First-principles data

Crystal & Space group & Case & Theory & Result \\
\hline
Ag$_2$CdSnSTe$_3$ & #8 & ε_[010] = -3%, uniaxial & r2SCAN & maximum distance from S to its first-shell neighbors 2.595 Å; ⟨ε$_⊥$⟩ 1.056 % \\
Sr$_2$PtAl & #160 & +2% [11-20] uniaxial strain, lateral dimensions fixed & r2SCAN & lowest zone-centre optic mode frequency (negative when imaginary) 67.45 cm⁻¹ \\